Simulation summary

C4H8Br2CdN8 [P2_1/c] | r²SCAN+rVV10 | ΔHf: -0.27 eV atom⁻¹
La3AuGe [P-1] | r2SCAN | ΔHf: -0.74 eV atom⁻¹
CsScSn2F8 [P-1] | r2SCAN | ΔHf: -3.11 eV atom⁻¹
C18H4N2O4 [P2_1/c] | r²SCAN+rVV10 | ΔHf: -0.04 eV atom⁻¹